Calculated properties

Crystal; Space group; System; Method; Remark; Result
ZrTi₂Al₄; I4/mmm; -; r2SCAN; -; N(E) within ~0.2 eV of EF 0.685 states/eV per atom
Ba2Zn3; P-3m1; -; rSCAN; -; N(E) within ~0.2 eV of EF 0.776 states/eV per atom
ordered HfSi₀.₇₅Ge₀.₂₅; Pmm2; -; r2SCAN+SOC; -; N(E) within ~0.2 eV of EF 0.326 states/eV per atom
Ti₂AlN; R3̄m; -; HSE06; -; "N(E) within ~0.2 eV of EF 0.300 states/eV per atom; average electron speed at the Fermi level 4.379 10⁵ m/s"
YZrPd₂Sb₂; P3̄m1; -; HSE06; -; N(E) within ~0.2 eV of EF 0.366 states/eV per atom
Ta₄TiN₅; P6̄m2; -; OFR2; -; N(E) within ~0.2 eV of EF 0.307 states/eV per atom
Cu₂ZnGeSe₃Te; Cm; -; optB86b-vdW; -; N(E) within ~0.2 eV of EF 0.064 states/eV per atom
Mg₃Au₂Ag; P4/mmm; -; BEEF-vdW; -; N(E) within ~0.2 eV of EF 0.305 states/eV per atom
Fe₆ZnGe; P4/mmm; +0.8% biaxial strain in the (001) plane; AM05; -; "N(E) within ~0.2 eV of EF 0.499 states/eV per atom; spin polarization P close to the Fermi level -36.80 %; largest on-site spin moment 2.454 μ_B"
Cr3Si-type Nb₃Rh; -; -0.5% uniaxial strain along [110]; optPBE-vdW; -; "N(E) within ~0.2 eV of EF 0.812 states/eV per atom; strain energy per atom 0.313 meV per atom; σ_uniaxial (tensile > 0) -0.959 GPa"
CdLa₃O; Pm3̄m; +2% uniaxial strain along [110]; HSE06; doubtful; N(E) within ~0.2 eV of EF 0.543 states/eV per atom
VMoC; P31m; -; r2SCAN; -; N(E) within ~0.2 eV of EF 0.562 states/eV per atom
YRu₂RhB₂; Cmmm; -; M06-SX; -; N(E) within ~0.2 eV of EF 0.193 states/eV per atom
CoCu2In2; P3m1; -; WC; -; "N(E) within ~0.2 eV of EF 0.732 states/eV per atom; spin polarization P close to the Fermi level -37.94 %; largest on-site spin moment 0.755 μ_B"
YTaGe; P4/nmm; -; vdW-DF3-opt2; -; N(E) within ~0.2 eV of EF 0.987 states/eV per atom
Ga3NAs2; P3m1; -; HSE06; -; N(E) within ~0.2 eV of EF 0.062 states/eV per atom
1T-SiTe2; P-3m1; -1.2% biaxial strain in the (0001) plane; rVV10; doubtful; "N(E) within ~0.2 eV of EF 0.511 states/eV per atom; average electron speed at the Fermi level 5.468 10⁵ m/s"
FeMn₃B₂; Fmm2; +1% biaxial strain in the (001) plane; r2SCAN; -; "N(E) within ~0.2 eV of EF 1.039 states/eV per atom; strain energy per atom 2.415 meV per atom; average in-plane normal stress (+ tensile, − compressive) 3.889 GPa"
Pt2CuZn5; I4/mmm; -; HSE06; -; N(E) within ~0.2 eV of EF 0.235 states/eV per atom
YCuSn; P6₃mc; on the lattice of ZrCuSn; WC; -; N(E) within ~0.2 eV of EF 0.213 states/eV per atom
SrCaAuGa; R3m; on the lattice of SrCaRhGa; MS-B86bl; -; "N(E) within ~0.2 eV of EF 0.811 states/eV per atom; average electron speed at the Fermi level 3.955 10⁵ m/s"
Ru₂Cu; I4/mmm; -; r2SCAN+rVV10; -; "N(E) within ~0.2 eV of EF 0.694 states/eV per atom; average electron speed at the Fermi level 5.255 10⁵ m/s; isotropically averaged Drude plasma energy 6.574 eV; basal-plane Drude plasma energy ħω_p 7.206 eV; ħω_p,c 5.081 eV; ρ × λ (directional average) 6.860 10⁻¹⁶ Ω m²"
RuPt3; Cmmm; -; optB86b-vdW; -; "N(E) within ~0.2 eV of EF 1.581 states/eV per atom; average electron speed at the Fermi level 3.045 10⁵ m/s"
SrHfAu₂; P4/mmm; -; HISS; -; N(E) within ~0.2 eV of EF 0.536 states/eV per atom